DFT results

monoclinic zirconia (#14), complex of aluminum at the zirconium position and nitrogen at the oxygen position, charge +3, spin 1/2, on the O site with 3 Zr at a mean 2.09 Å, about C1 symmetry, nucleus: O with 1 Al at 1.84 Å and 3 Zr at 2.21 to 2.28 Å, 2.63 Å from the atom with the most spin | DD-PBE0 on HSE06 geometries (remark: the sign means little, as η is near 1) | quadrupole coupling eQVzz/h of ¹⁷O 1.04 MHz